Calculated properties

DFT-PBE predicts that an arsenic atom occupying a silicon lattice site (AsSi) (site 2 of 5) in Ge₇Si₅ (P3m1) (site fraction 1/15) (remark: doubtful) has a total spin moment ms of the cell of 0.264 μ_B and a maximum atom-resolved spin moment of 0.018 μ_B. DFT (LDA) predicts that YSc2InAlN5 (Imm2) has a hole conductivity effective mass (directional harmonic mean) of 0.420 mₑ.